DFT results

Q: What does HSE06 give for Mg2WBe3C4 [P-3m1]?
A: The energy of formation is 0.0 eV per atom.